DFT results

Hf3ZrN4 (Pm-3m) | PET-OMAD-S (machine-learned potential) | energy of formation -1.95 eV/atom
HfTa3WC5 (Imm2, No. 44) | RPBE (remark: doubtful: it includes the strain energy of another functional's geometry) | energy of formation -0.54 eV/atom
Sr3Ca3Au2Zn2 (Amm2, No. 38) | PET-OMAD-S (machine-learned potential) | energy of formation -0.38 eV/atom
PdPt3Ge2Si2 (Pm, No. 6) | PBE (remark: doubtful: it includes the strain energy of another functional's geometry) | energy of formation -0.55 eV/atom